Ag2CO3 (space group P21/m), Si substituting for C, 1 in 6 by DFT (r2SCAN) -> substitution energy -3.39 eV
MoSSe (space group #58), two-dimensional structure, 2 monolayers by rVV10 -> electron affinity 4.26 eV